Calculated properties

Crystal & Symmetry & Functional & Computed band-gap energy [eV] \\
\hline
LaO$_3$Y & P3m1 & WC & 3.99 \\